crystal & symmetry & system & method & remark & log₁₀ solubility of He (He/host atomic ratio) at 100 °C & log₁₀ solubility of He (He/host atomic ratio) at 400 °C & log₁₀ solubility of He (He/host atomic ratio) at 800 °C \\
\hline
CoSi (cobalt monosilicide) & P2$_{1}$3 & interstitial He atom, in a 1 bar helium atmosphere, barring compound formation & PBEsol on rescaled r²SCAN geometries & not checked against measurements & -83.7 & -49.1 & -33.0 \\
Pd & Fm-3m & He trapped at a vacancy, vacancies in equilibrium, under 1 bar of He, if no compound forms & PBEsol on rescaled r²SCAN geometries & not checked against measurements; run without spin, though r2SCAN would give the crystal moments & -40.8 & -25.2 & -17.9 \\